{"formula": "amorphous indium-gallium oxide (2:1 In:Ga)", "case": "O atom (bonded to 4 In at 2.16 to 2.34 Å), quenched, defect-free, sample ID 8", "xc": "r2SCAN", "remark": "such values missed their lab check; a learned potential made the glass", "oxygen-17 quadrupolar coupling C_Q [MHz]": 1.50, "ηQ": 0.28}